Task: estimate the rev-vdW-DF2//r2SCAN+rVV10 result for the etch step (*Si)3SiH + I(g) → (*Si)3Si• + HI(g) (I• taking H) on Si(111) with a single hydrogen atom chemisorbed on each first-layer silicon atom (cell area 1.15 nm²) (remark: not checked against measurements; without the halogen atom's spin-orbit coupling).
Answer: initial-state adsorption energy Ead (negative for binding) -0.59 eV and ΔE (separated reactants → separated products) 0.04 eV